{"compound": "Sc2Rh4Ir2C", "space_group": "I4/mmm", "method": "r²SCAN", "number of 2p electrons per carbon atom in filled states": 3.2, "normalized first moment of the occupied C 2p projected density of states about E_F [eV]": -6.32}